Calculated properties

Formula & Case & Functional & Remark & Hf 4f7/2 binding energy (referenced to the vacuum level of the adsorbate-free surface, calibrated to one measured line) [eV] \\
\hline
hydroxylated m-HfO$_{2}$(001) at a bridging OH coverage of 7.6 nm⁻² & surface Hf atom (bonded to 6 O, and to F of the adsorbate; 1.0 Å below the adsorbate-free surface's top heavy atom) beside reacted ClF3 (split into ClF2 (on Hf and O) and F (on Hf)), at a coverage of 0.95/nm² & HSE06 ΔSCF on r²SCAN+rVV10 geometries & its lab check passed, but had no case like this; its calibration, in a metal, may not carry over; other products may be lower; less sure for a transition metal in a compound & 21.24 \\